First-principles data

Ag8Cu (C2/m), +4.5% biaxial strain in the (100) plane, other dimensions held
functional: SG4
computed band-gap energy: 0.00 eV

Rh6CoNiAl8 (No. 139), +3% biaxial strain in the (001) plane
functional: r2SCAN+rVV10
near-Fermi-level density of states (DOS, window half-width ≈ 0.4 eV): 0.370 states/eV per atom
total energy per atom referenced to zero strain: 26.23 meV per atom
⟨σ_∥⟩ (tension positive): 10.66 GPa

Ni2PdCuSn4 (No. 164)
functional: SevenNet-l3i5 (machine-learned potential)
average volume per atom: 18.6 A^3/atom

Ba2IrCuO6 (No. 225)
functional: DFT (PBEsol)
remark: doubtful
average nearest-neighbor distance at the 6-coordinate Cu site: 2.091 angstrom

SrCaSe4 (P4/nbm)
functional: DFT (PBEsol)
optical absorption threshold at 10 per micron: 1.936 eV
optical reflectivity at a wavelength of 589 nm: 36.04 %
refractive index at 589 nm: 3.654
refractive index at 193 nm: 2.050
k (193 nm): 2.135

Ga3BP4 (No. 121)
functional: DFT (r2SCAN)
average volume per atom: 17.8 A^3/atom

C4H6I2N2Zn (No. 63), at 1 GPa
functional: r2SCAN+D3(BJ)
maximum first-shell bond length around hydrogen: 1.090 angstrom
volumetric change: -8.330 %

BiOF (R-3m), at 9 GPa
functional: hybrid DFT (HSE06)
computed band-gap energy: 4.10 eV
lab value: BiOF (P4/nmm) at ambient pressure: band gap = 3.4 eV

Be3CdHg3S7 (No. 160), -0.5% uniaxial strain along [0001]
functional: SevenNet-0 (machine-learned potential)
total energy per atom referenced to zero strain: 0.154 meV per atom
σ_uniaxial (tensile > 0): -0.473 GPa

Ti3Cr2C2N3 (No. 107)
functional: MS1
remark: doubtful: it includes the strain energy of another functional's geometry
formation energy from the elements: -0.99 eV per atom

Li4UO5 (No. 87)
functional: MACE-MPA-0 (machine-learned potential)
frequency of the lowest Γ-point optical mode (negative values denote imaginary frequencies): 163.8 cm^-1

Sc3CuPt (No. 10)
functional: vdW-DF3-opt2
formation energy from the elements: -0.59 eV per atom